Task: estimate the PBEsol result for MgCdZn6O8 (Imm2).
Answer: electron band mass 0.18 m_0

Task: estimate the PBE+D3(BJ) result for an ultrathin sheet of BiSbTe3 (C2/m, monoclinic) (1 layer).
Answer: electron band mass 0.10 m_0

Task: estimate the PBE+D3(BJ) result for Cl2N2TiZr (P2/m, monoclinic).
Answer: electron band mass 1.32 m_0

Task: estimate the r²SCAN+D3(BJ) result for a sheet of ScCl3 (R-3) (3 layers).
Answer: electron band mass 2.23 m_0

Q: What does vdW-DF-C09 give for ZrSnGe2O8 (C222)?
A: The electron band mass is 0.36 m_0.

Task: estimate the PBEsol result for HfSe4Sn (C2, monoclinic).
Answer: electron band mass 0.59 m_0

Q: What does PBE give for cubic perovskite BaF3Li?
A: The electron band mass is 0.61 m_0.

Q: What does PBEsol give for GeHfO8SiSn (Cm, monoclinic)?
A: The electron band mass is 0.39 m_0.

Task: estimate the rev-vdW-DF2 result for GeSb2SeTe3 (R3m) (remark: doubtful: the gap is so narrow that the bands may be inverted).
Answer: electron band mass 0.13 m_0

Task: estimate the r²SCAN+rVV10 result for GaIn4P2Sb3 (Cm, monoclinic) (remark: doubtful: the gap is so narrow that the bands may be inverted).
Answer: electron band mass 0.03 m_0

Task: estimate the optB88-vdW result for Mo3SSe5 (Cm, monoclinic) (remark: doubtful).
Answer: electron band mass 0.57 m_0

Task: estimate the optB88-vdW result for an ultrathin sheet of rhombohedral S2W (2 layers).
Answer: electron band mass 0.34 m_0